{"compound": "rhombohedral Mg2TiSiO6", "space_group": "No. 146", "system": "neutral magnesium vacancy (site 2 of 2), 40-atom cell, chemical potentials of the pure elements", "method": "MACE-MPA-0 (machine-learned potential)", "E_form [eV]": 7.27}
{"compound": "orthorhombic Ag3Sb", "space_group": "No. 59", "system": "neutral antimony vacancy, Ag-rich case, periodic cell with 32 atoms", "method": "DFT (PBE)", "E_form [eV]": 0.85}
{"compound": "SnPtS2Se2", "space_group": "P3m1", "system": "neutral Se-on-Sn antisite, 24-atom cell, from the pure elements", "method": "PBE+D3(BJ)", "E_form [eV]": 2.11}
{"compound": "GaNbC2", "space_group": "P63mc", "system": "neutral C vacancy (next to 1 Ga and 3 Nb), 32-atom cell, from the pure elements", "method": "PBE+rVV10L", "remark": "doubtful: it includes the strain energy of another functional's geometry", "E_form [eV]": 1.33}
{"compound": "monoclinic SiGe", "space_group": "No. 11", "system": "neutral silicon-on-germanium antisite (next to 1 Ge and 3 Si), +2% biaxial strain in the (001) plane (cubic {110}), 64-atom supercell, Ge-rich conditions", "method": "DFT (PBEsol)", "remark": "doubtful", "E_form [eV]": 0.00}
{"compound": "GeSi5", "space_group": "Imm2", "system": "neutral Ge vacancy, 30-atom cell, Ge-rich", "method": "DFT (PBEsol)", "E_form [eV]": 3.45}
{"compound": "LiF", "space_group": "Fm-3m", "system": "neutral Li vacancy, 54-atom cell, Li-rich", "method": "PET-OMat-S (machine-learned potential)", "E_form [eV]": 4.98}
{"compound": "rock salt strontium oxide", "space_group": "No. 225", "system": "neutral strontium vacancy, Sr-rich case, periodic cell with 32 atoms", "method": "r2SCAN meta-GGA", "E_form [eV]": 8.19}
{"compound": "SnSi4C3Ge2", "space_group": "P3m1", "system": "neutral C vacancy (site 2 of 3), 30-atom cell, from the pure elements", "method": "revTPSS", "remark": "doubtful: it includes the strain energy of another functional's geometry", "E_form [eV]": -0.12}
{"compound": "InGa5N6", "space_group": "P3m1", "system": "neutral N vacancy (site 5 of 6), 36-atom cell, from the pure elements", "method": "MACE-MPA-0 (machine-learned potential)", "E_form [eV]": 2.61}
{"compound": "hexagonal NaPt3B", "space_group": "No. 191", "system": "neutral boron self-interstitial, 30-atom cell, chemical potentials of the pure elements", "method": "r2SCAN meta-GGA", "E_form [eV]": -0.09}
{"compound": "HfZrC2", "space_group": "R-3m", "system": "neutral Zr vacancy, 28-atom cell, from the pure elements", "method": "DFT (PBEsol)", "E_form [eV]": 9.50}